## reaction RuO(Cp)* → RuO* + (Cp)* on Ru(10-11)
harmonic transition-state theory on rev-vdW-DF2 results
remark: this method missed its lab check on barriers; DFT didn't follow the whole path
lg(k_fwd/s⁻¹) at 200 °C: 5.8
lg(k_fwd/s⁻¹) at 300 °C: 7.0
lg(k_fwd/s⁻¹) at 400 °C: 7.9
log10 of the reverse rate coefficient in s⁻¹ per surface site at 300 °C, for unit coverages of the reacting species: 3.1

## acac* + O* → CH3C(O)CHC(CH2)O* + OH* on the Mo(321) surface, acac: acetylacetonate
harmonic transition-state theory on optB88-vdW//rev-vdW-DF2 results
remark: the same calculation in rev-vdW-DF2 missed its lab check on barriers
log10 of the forward reaction rate per site in s⁻¹ at unit coverages and 200 °C: 1.6
log10 of the forward reaction rate per site in s⁻¹ at unit coverages and 300 °C: 3.6
log10 of the forward reaction rate per site in s⁻¹ at unit coverages and 400 °C: 5.0
log10 of the reverse rate coefficient in s⁻¹ per surface site at 300 °C, for unit coverages of the reacting species: 5.2